Computed values

crystal  space group  system  method  remark  result  lab value
V4N3  I4/mmm  (100) surface, 6.1 Å film  HISS  doubtful: it includes the strain energy of another functional's geometry  surface formation energy 1.70 J m⁻²  -
trigonal MoN  P3m1, No. 156  Re_Mo, 1 of 18 replaced  HISS  -  DOS within ~0.4 eV of EF 0.384 states/eV per atom  -
cubic Fr2Se  Fm-3m, No. 225  (110) surface, 11.9 Å thick film  GAM  -  EA 2.12 eV  -
tetragonal Fe8Sn  I4/mmm, No. 139  (101) surface, 12.9 Å thick film  PBEsol  -  DOS within ~0.2 eV of EF 1.050 states/eV per atom; spin polarisation near the Fermi level -20.12 %; highest spin moment of any atom 2.722 μB  -
orthorhombic LaPdSn2  Cmcm, No. 63  (100) surface, 6.7 Å thick film  r2SCAN  -  DOS within ~0.2 eV of EF 0.779 states/eV per atom  -
orthorhombic Mg2RaS3  Immm, No. 71  (010) surface, 13.0 Å thick film  HSE06  -  surface formation energy 0.44 J m⁻²  -
monoclinic ordered Si0.5Ge0.5  C2, No. 5  (100) surface, hydrogen-terminated film, 3.5 Å thick  HSE06  -  theoretical Eg 4.19 eV  Si0.5Ge0.5 (alloy, amorphous): optical gap = 1.43 eV (film, hydrogenated a-Si,Ge:H, about 50 at.% Ge, magnetron sputtered, Tauc plot)
trigonal Al3Pt2  P-3m1, No. 164  Bi_Pt, 1 of 12 replaced  PET-OMat-S (machine-learned potential)  -  substitution energy 4.91 eV  -
tetragonal CuInPt2  I4/mmm, No. 139  V_In^0, 32-atom host supercell  r²SCAN+SOC  -  DOS within ~0.4 eV of EF 0.345 states/eV per atom  -
tetragonal Fe2MnNi2Pd  P4/mmm, No. 123  -  BEEF-vdW  doubtful: it includes the strain energy of another functional's geometry  formation enthalpy -0.03 eV per atom  -
tetragonal BaCaGa  P4/nmm, No. 129  (101) surface, 4.3 Å thick film  r2SCAN  -  DOS within ~0.2 eV of EF 1.492 states/eV per atom  -
orthorhombic B3W2  Imm2, No. 44  (100) surface, 12.1 Å thick film  r2SCAN  -  workfunction 5.05 eV  -
Zn4S2SeTe  Pmm2  neutral S-on-Te antisite, 32-atom cell, from the pure elements  PET-OMat-S (machine-learned potential)  -  ΔEf -0.79 eV  -
triclinic O15Ti8  P-1, No. 2  -  BLYP  -  DOS within ~0.4 eV of EF 0.516 states/eV per atom; spin polarisation near the Fermi level 19.56 %; highest spin moment of any atom 0.355 μB  -
rhombohedral Al4CoPt2  R-3m, No. 166  (10-11) surface, 10.7 Å thick film  r²SCAN+rVV10  -  workfunction 4.22 eV  -
orthorhombic GeIrY  Pnma, No. 62  -  LDA  -  DOS within ~0.4 eV of EF 0.440 states/eV per atom  -